formula & space group & theory & remark & E$_{mix}$ (ref. Ba$_2$MgB$_2$S$_6$ and Sr$_2$MgB$_2$S$_6$, both C2/m) [meV atom⁻¹] \\
\hline
BaSrMgB$_2$S$_6$ & Cm & optB88-vdW & doubtful: it includes the strain energy of another functional's geometry & 2.452 \\